Computed values

The (001) surface of TiO2(B) [C2/m] (12.7 Å film) was studied in DFT-PBE, where its surface formation energy equals 0.40 J/m². Experimentally, TiO2 (rutile, P42/mnm) has a mean surface energy of 2.2 J/m² (calorimetry). The (0001) surface of corundum-type In2O3 [R-3c] (9.7 Å film) was studied in PBEsol+D3(BJ) (remark: doubtful: it includes the strain energy of another functional's geometry), where its surface formation energy equals 1.52 J/m². Within WC, a GaAlPSb(112̄0) slab [No. 160] (slab thickness = 8.3 Å) (remark: doubtful: it includes the strain energy of another functional's geometry) is found to have a surface formation energy of 0.57 J/m². a PdAg₃(112̄0) slab [No. 187] (slab thickness = 7.1 Å) was studied in PET-MAD-S 1.6 (machine-learned potential), where its surface formation energy equals 1.24 J/m². a B20 NiSi(0 0 1) slab (slab thickness = 9.0 Å) was studied in DFT-PBE, where its surface formation energy equals 0.83 J/m². Within PET-OMAD-S (machine-learned potential), an YSc₂InN₄(1 0 0) slab [No. 119] (slab thickness = 9.3 Å) is found to have a surface formation energy of 1.02 J/m². a BaSrBiCl(1 1 0) slab [No. 123] (slab thickness = 6.6 Å) was studied in DFT-PBEsol, where its surface formation energy equals 0.25 J/m². Within MACE-MPA-0 (machine-learned potential), a chalcopyrite CuGaSe₂(1 1 0) slab (slab thickness = 13.8 Å) is found to have a surface formation energy of 0.37 J/m². a ThCr2Si2-type BaRu₂As₂(1 0 1) slab [No. 139] (slab thickness = 7.8 Å) was studied in DFT (LDA) (remark: doubtful: it includes the strain energy of another functional's geometry), where its surface formation energy equals 1.56 J/m². a VPtNi(0 1 0) slab [No. 44] (slab thickness = 7.3 Å) was studied in DFT-PBE, where its surface formation energy equals 2.72 J/m². Within SevenNet-0 (machine-learned potential), an alpha-PbO2-type SnO₂(0 0 1) slab [No. 60] (slab thickness = 5.3 Å) is found to have a surface formation energy of 1.21 J/m². Within DFT (r2SCAN), a hcp Ru(101̄0) slab [No. 194] (slab thickness = 11.6 Å) is found to have a surface formation energy of 3.22 J/m². an orthorhombic FeSe₂(1 0 0) slab (slab thickness = 7.1 Å) was studied in DFT (LDA) (remark: doubtful: it includes the strain energy of another functional's geometry), where its surface formation energy equals 1.88 J/m². Within r2SCAN+SOC, a rocksalt HfC(0 0 1) slab [No. 225] (slab thickness = 9.3 Å) is found to have a surface formation energy of 1.90 J/m². As measured, HfC (phase not stated) has a mean surface energy of 2.13 J/m² (1723 K, multiphase equilibrium). Within MEAM (force field), a bcc Mo(1 1 0) slab (slab thickness = 8.8 Å) is found to have a surface formation energy of 2.84 J/m². In experiments on Mo (bcc, Im-3m), the mean surface energy is 2.2 J/m². Within DFT-PBEsol, a Zn₅S₂Se₂Te(1 0 0) slab [No. 44] (slab thickness = 6.0 Å) is found to have a surface formation energy of 0.44 J/m². a WC-type NbN(112̄0) slab [No. 187] (slab thickness = 5.9 Å) was studied in DFT (r2SCAN) (remark: doubtful: it includes the strain energy of another functional's geometry), where its surface formation energy equals 3.10 J/m². Within DFT (r2SCAN), a KCaCO₃F(112̄0) slab [No. 187] (slab thickness = 10.3 Å) (remark: doubtful: it includes the strain energy of another functional's geometry) is found to have a surface formation energy of 0.53 J/m². a CaMg₂(101̄0) slab [No. 194] (slab thickness = 10.8 Å) was studied in DFT-PBEsol, where its surface formation energy equals 0.71 J/m². an IrNiCuAl₃(1 1 0) slab [No. 99] (slab thickness = 6.3 Å) was studied in DFT-PBE, where its surface formation energy equals 1.47 J/m². a rocksalt KCl(1 1 0) slab [No. 225] (slab thickness = 13.3 Å) was studied in DFT-PBEsol, where its surface formation energy equals 0.27 J/m². Experiment gives KCl (Fm-3m) a mean surface energy of 0.11 J/m² (298 K). Within DFT-PBEsol, the (001) surface of rock-salt PbSe [Fm-3m] (12.2 Å film) is found to have a surface formation energy of 0.23 J/m². a FeCoNiAl(1 1 0) slab [No. 99] (slab thickness = 8.1 Å) was studied in DFT-PBE (remark: doubtful: it includes the strain energy of another functional's geometry), where its surface formation energy equals 1.68 J/m². Within MACE-MPA-0 (machine-learned potential), the (001) surface of WNi4 [I4/m] (7.1 Å film) is found to have a surface formation energy of 3.09 J/m².